First-principles data

crystal  symmetry  theory  result
orthorhombic AsBa4La4Sb3  #38  r2SCAN+SOC  atomic volume 37.5 Å^3/atom
monoclinic Ge2S5Se5Sn3  #8  rVV10  formation energy -0.29 eV atom⁻¹